Simulation summary

When the nearest metal to an H on metal at an O vacancy holding one H (charge -1; with two electrons trapped on metals) in amorphous InGaZnO4 is calculated with HSE06 ΔSCF on r2SCAN geometries (remark: not checked against measurements; a learned potential made the glass; most sites may ionize in a larger cell; some sites include a lasting rearrangement of the glass; most sites are probably less stable than at charge +1), the 1σ scatter in ΔEB(Ga 2p) over 18 sites where the atom is Ga is 0.21 eV and the 1σ scatter in ΔEB(In 3d) over 13 sites where the atom is In is 0.26 eV.